DFT results

reaction cyclo[CH2CH2CH2CHCHCH]* → chd* + H* on Si-terminated tetragonal WSi2(112), chd: 1,3-cyclohexadiene
functional: harmonic transition-state theory on rev-vdW-DF2
remark: this method missed its lab check on barriers; the barrier may be too low, as DFT didn't follow the whole path
200 °C forward rate constant, log10(k/s⁻¹): 5.6
300 °C forward rate constant, log10(k/s⁻¹): 6.8
400 °C forward rate constant, log10(k/s⁻¹): 7.6
log₁₀(k_−1/s⁻¹), reverse step, per site with θ = 1 for each reacting adsorbate, T = 300 °C: 2.8

hydroxylated α-Al2O3(0001) surface with 15.3 bridging OH groups per nm², F atom (in F3Mo; bonded to Mo; accepting an H bond from O; one of 3 alike) of the adsorbed product of the step O-H* + (O)2MoF4* → (O)3MoF3* + HF (earlier: MoF6 binds at O-H and loses F as HF, then the grafted group loses F as HF to another O-H), 0.73 nm⁻² coverage
functional: PBEsol ΔSCF on r²SCAN+rVV10 geometries
remark: its lab check passed, but had no case like this; the product may have lower forms
F 1s core-level binding energy (CLBE, from the surface's pre-adsorption vacuum level, aligned to one measured peak): 688.21 eV